First-principles data

When ordered ZnS$_{0.5}$Te$_{0.5}$(11$\bar{2}$0) surface (space group #156) (6.1 Å film) is calculated with PET-MAD-S 1.6 (machine-learned potential), the γ$_{surf}$ is 0.3 J/m^2.